Within r²SCAN, Au2InTm2 in P4/mbm, no. 127 is found to have a mass density of 12.59 g cm⁻³, a decomposition energy (negative if stable) of -18 meV atom⁻¹ and an electronic DOS g(EF) of 0.50 per eV per atom.